{"compound": "Ga1 Ge5 Hf1 Mn6", "space_group": "P6mm", "method": "r²SCAN", "second-order elastic constant C11 [GPa]": 282, "second-order elastic constant C12 [GPa]": 69.0, "second-order elastic constant C13 [GPa]": 71.7, "second-order elastic constant C33 [GPa]": 306, "second-order elastic constant C44 [GPa]": 82.3}
{"compound": "Hf1 Mn2 S4", "space_group": "P4₁22", "method": "r²SCAN", "second-order elastic constant C11 [GPa]": 113, "second-order elastic constant C12 [GPa]": 42.0, "second-order elastic constant C13 [GPa]": 59.7, "second-order elastic constant C33 [GPa]": 95.2, "second-order elastic constant C44 [GPa]": 36.9, "second-order elastic constant C66 [GPa]": 18.6}